Calculated properties

Task: estimate the PBEsol with a finer k-mesh on r2SCAN+rVV10 geometries result for a shorted capacitor of wurtzite Al0.67Sc0.33N (0001) between Mo(110) electrodes (8 cation planes thick, ordered alloy with zigzag chains of the rarer cation, bcc Mo strained to fit the film, abrupt single-domain model, with Pt in place of the metal of the electrode's first plane at its top interface, polarized toward the top interface) (remark: the same calculation in HSE06 missed its lab check; an electrode reconstructed).
Answer: electron Schottky barrier height with polarization pointing away from the interface 0.81 eV, E_C − E_F at the interface that the polarisation points towards 1.38 eV, hole Schottky barrier height with polarization pointing away from the interface 2.06 eV and hole injection barrier at the electrode to which the polarization points 1.49 eV

Task: estimate the PBEsol on r2SCAN+rVV10 geometries result for a wurtzite AlN(0001) film sandwiched between Ti-terminated TiN(111) electrodes under short-circuit conditions (8 cation planes thick, rock-salt TiN strained to fit the film, abrupt single-domain model, with 1/3 N removed for each outermost cation at its top interface, polarized toward the top interface) (remark: the same calculation in HSE06 missed its lab check; sensitive to spin).
Answer: electron Schottky barrier height with polarization pointing away from the interface 1.82 eV, E_C − E_F at the interface that the polarisation points towards 1.50 eV, hole Schottky barrier height with polarization pointing away from the interface 2.40 eV and hole injection barrier at the electrode to which the polarization points 2.71 eV

Q: What does PBEsol on r2SCAN+rVV10 geometries give for a wurtzite Al0.75Y0.25N(0001) film sandwiched between Zr-terminated ZrN(111) electrodes under short-circuit conditions (8-cation-layer film, minority cations ordered in zigzag chains, NaCl-type ZrN electrodes strained to the film's lattice, monodomain, sharp interfaces) (remark: the same calculation in HSE06 missed its lab check; carriers spilled into the film in r2SCAN+rVV10, so barriers and fields reflect a pinned band edge, not the interface)?
A: The electron Schottky barrier height with polarization pointing away from the interface is -0.55 eV, the E_C − E_F at the interface that the polarisation points towards is 0.99 eV, the hole Schottky barrier height with polarization pointing away from the interface is 3.27 eV and the hole injection barrier at the electrode to which the polarization points is 1.72 eV.

Q: What does PBEsol with a finer k-mesh on r2SCAN+rVV10 geometries give for an m-phase (P21/c) HfO2(001) capacitor with Rh(110) top and bottom electrodes shorted together (d = 8 cation planes, strain-clamped to the polar phase, the 2-fold a axis along the polar phase's long axis, fcc Rh coherently strained to it, sharp single-domain model) (remark: the same calculation in HSE06 missed its lab check)?
A: The (φ_n,top + φ_n,bottom)/2 is 1.45 eV and the mean Schottky barrier for holes at the two interfaces is 2.60 eV.

Task: estimate the PBEsol with a finer k-mesh on r2SCAN+rVV10 geometries result for a shorted capacitor of wurtzite GaN (0001) between NbO2-ended SrNbO3(001) electrodes (8 cation planes thick, cubic perovskite SrNbO3 strained to fit the film, single domain) (remark: the same calculation in HSE06 missed its lab check; an interface reacted; sensitive to the k-mesh; in GaN, electron barriers came out too high and hole barriers too low).
Answer: electron Schottky barrier height with polarization pointing away from the interface 0.61 eV, E_C − E_F at the interface that the polarisation points towards 0.74 eV, hole Schottky barrier height with polarization pointing away from the interface 1.30 eV and hole injection barrier at the electrode to which the polarization points 1.17 eV

Q: What does HSE06 band edges on the r2SCAN+rVV10 line-up give for a wurtzite Al0.67Sc0.33N(0001) film sandwiched between Ti-terminated TiN(111) electrodes under short-circuit conditions (8 cation planes thick, ordered alloy with zigzag chains of the rarer cation, rock-salt TiN strained to fit the film, abrupt single-domain model, with 1/3 N removed and 1/3 O added for each outermost cation at its top interface, polarized away from the top interface) (remark: this method missed its lab check; the electrode is strained by up to 5.6%)?
A: The electron Schottky barrier height with polarization pointing away from the interface is 0.75 eV, the E_C − E_F at the interface that the polarisation points towards is 2.15 eV, the hole Schottky barrier height with polarization pointing away from the interface is 3.59 eV and the hole injection barrier at the electrode to which the polarization points is 2.19 eV.

Q: What does RPBE on r2SCAN+rVV10 geometries give for a shorted capacitor of polar (Pca21) Hf0.5Zr0.5O2 (001) between O-ended RuO2(100) electrodes (8 cation planes thick, ordered alloy, rutile RuO2 strained to fit the film, abrupt single-domain model, polarization counted from cubic fluorite, with 1/2 O removed and 1/2 F added for each outermost cation at its top interface, polarized away from the top interface) (remark: the same calculation in HSE06 missed its lab check; sensitive to spin)?
A: The electron Schottky barrier height with polarization pointing away from the interface is 2.82 eV, the E_C − E_F at the interface that the polarisation points towards is 1.77 eV, the hole Schottky barrier height with polarization pointing away from the interface is 1.31 eV and the hole injection barrier at the electrode to which the polarization points is 2.36 eV.

Task: estimate the r2SCAN+rVV10 result for a slab of Pca2_1 Hf0.5Zr0.5O2(111) in contact on both sides with the (111) surface of short-circuited platinum electrodes (6 cation planes thick, ordered alloy, fcc Pt strained to fit the film, abrupt single-domain model, polarization counted from cubic fluorite, with Ta in place of all the outermost cations and 1/2 O added for each outermost cation at its top interface, polarized away from the top interface) (remark: the same calculation in HSE06 missed its lab check; an electrode reconstructed).
Answer: electron Schottky barrier height with polarization pointing away from the interface 1.76 eV, E_C − E_F at the interface that the polarisation points towards 2.35 eV, hole Schottky barrier height with polarization pointing away from the interface 2.79 eV and hole injection barrier at the electrode to which the polarization points 2.20 eV

Task: estimate the RPBE on r2SCAN+rVV10 geometries result for a shorted capacitor of wurtzite Al0.86B0.14N (0001) between Mo-ended MoN(0001) electrodes (8 cation planes thick, ordered alloy with zigzag chains of the rarer cation, NiAs-type MoN strained to fit the film, single domain) (remark: the same calculation in HSE06 missed its lab check; the electrode is strained by up to 6.4%; an interface reacted).
Answer: electron Schottky barrier height with polarization pointing away from the interface 2.02 eV, E_C − E_F at the interface that the polarisation points towards 2.22 eV, hole Schottky barrier height with polarization pointing away from the interface 2.51 eV and hole injection barrier at the electrode to which the polarization points 2.31 eV

Task: estimate the HSE06 band edges on the r2SCAN+rVV10 line-up result for a zero-bias MIM junction of FE Hf0.5Zr0.5O2(111) (Pca2_1) with Ru(0001) on both sides (6 cation planes, ordered alloy film, hcp Ru strained in-plane to the film, monodomain with abrupt interfaces, P from cubic fluorite, top electrode's first atomic layer swapped entirely for Mo, up-polarized (toward the top interface)) (remark: this method missed its lab check).
Answer: electron Schottky barrier height with polarization pointing away from the interface 2.18 eV, E_C − E_F at the interface that the polarisation points towards 1.71 eV, hole Schottky barrier height with polarization pointing away from the interface 3.56 eV and hole injection barrier at the electrode to which the polarization points 4.03 eV

Q: What does LDA on r2SCAN+rVV10 geometries give for a shorted capacitor of wurtzite Zn0.67Mg0.33O (0001) between Mo-ended MoN(0001) electrodes (8 cation planes thick, ordered alloy with zigzag chains of the rarer cation, NiAs-type MoN strained to fit the film, single domain) (remark: the same calculation in HSE06 missed its lab check; an interface reacted; carriers spilled into the film in r2SCAN+rVV10, so barriers and fields reflect a pinned band edge, not the interface)?
A: The electron Schottky barrier height with polarization pointing away from the interface is -0.53 eV, the E_C − E_F at the interface that the polarisation points towards is -0.90 eV, the hole Schottky barrier height with polarization pointing away from the interface is 2.20 eV and the hole injection barrier at the electrode to which the polarization points is 2.58 eV.

Q: What does LDA on r2SCAN+rVV10 geometries give for the Ru(0001)/HfO2(100)/Ru(0001) heterostructure in short circuit with HfO2 in the P42/nmc phase (8 cation planes thick, clamped to the polar phase's lattice, pseudocubic indices, fourfold axis in the plane along the polar phase's long axis, hcp Ru strained to fit the film, abrupt single-domain model) (remark: the same calculation in HSE06 missed its lab check; the electrode is strained by up to 6.4%; the film's middle turned polar)?
A: The (φ_n,top + φ_n,bottom)/2 is 1.87 eV and the mean Schottky barrier for holes at the two interfaces is 2.37 eV.

Task: estimate the RPBE on r2SCAN+rVV10 geometries result for the Pt(110)/ZrO2(100)/Pt(110) heterostructure in short circuit with ZrO2 in the P42/nmc phase (single-domain abrupt model, 8 cation planes, clamped to the polar phase's lattice, pseudocubic indices, fourfold axis in-plane along the polar phase's long axis, fcc Pt strained to the film) (remark: the same calculation in HSE06 missed its lab check; the electrode is strained by up to 5.3%; an electrode reconstructed).
Answer: (φ_n,top + φ_n,bottom)/2 1.69 eV and mean Schottky barrier for holes at the two interfaces 2.41 eV

Task: estimate the PBEsol on r2SCAN+rVV10 geometries result for a short-circuited LaNiO3(001)/ZrO2(001)/LaNiO3(001) capacitor with a polar Pca2_1 film and NiO2-terminated electrodes (8 cation layers thick, cubic perovskite LaNiO3 electrodes strained to the film, abrupt single-domain model, P relative to cubic fluorite) (remark: the same calculation in HSE06 missed its lab check; the electrode is strained by up to 5.7%; an electrode reconstructed; sensitive to spin; carriers spilled into the film in r2SCAN+rVV10, so barriers and fields reflect a pinned band edge, not the interface).
Answer: electron Schottky barrier height with polarization pointing away from the interface 3.72 eV, E_C − E_F at the interface that the polarisation points towards 3.74 eV, hole Schottky barrier height with polarization pointing away from the interface 0.13 eV and hole injection barrier at the electrode to which the polarization points 0.12 eV

Q: What does HSE06 band edges on the r2SCAN+rVV10 line-up give for a shorted capacitor of wurtzite AlN (0001) between HfN(110) electrodes (8 cation planes thick, rock-salt HfN strained to fit the film, abrupt single-domain model) (remark: this method missed its lab check)?
A: The electron Schottky barrier height with polarization pointing away from the interface is 2.90 eV, the E_C − E_F at the interface that the polarisation points towards is 1.77 eV, the hole Schottky barrier height with polarization pointing away from the interface is 2.73 eV and the hole injection barrier at the electrode to which the polarization points is 3.87 eV.

Task: estimate the spin-polarized r2SCAN+rVV10 on geometries relaxed without spin result for a polar Pca2_1 Hf0.5Zr0.5O2(001) slab between the Ti faces of two TiN(111) electrodes shorted together (8 cation planes thick, ordered alloy, rock-salt TiN strained to fit the film, abrupt single-domain model, polarization counted from cubic fluorite, with Sc in place of all the outermost cations and 1/2 O removed for each outermost cation at its top interface, polarized away from the top interface) (remark: the same calculation in HSE06 missed its lab check; the film became distorted at an interface).
Answer: electron Schottky barrier height with polarization pointing away from the interface 1.96 eV, E_C − E_F at the interface that the polarisation points towards 0.38 eV, hole Schottky barrier height with polarization pointing away from the interface 2.63 eV and hole injection barrier at the electrode to which the polarization points 4.21 eV